Calculations on KAl(SO4)2 (aluminum potassium sulfate) (P-3) with the Bethe-Salpeter equation (on r²SCAN's bands) yield a S_1 exciton binding energy (BSE) of 1.367 eV and a singlet–triplet energy gap ΔE_ST of 373.5 meV.